Computed values

[derived from a search for surface states (r2SCAN)] Y2Se3 (space group Ia-3): share of the crystal's semilocal gap that the face keeps = 95 %